DFT-PBEsol predicts that a film with its surfaces parallel to the (11$\bar{2}$0) planes of AlBN$_2$ (about 9 Å thick ({110} on the underlying cubic axes), with Sb for the outermost N) has an ionization potential of 4.78 eV.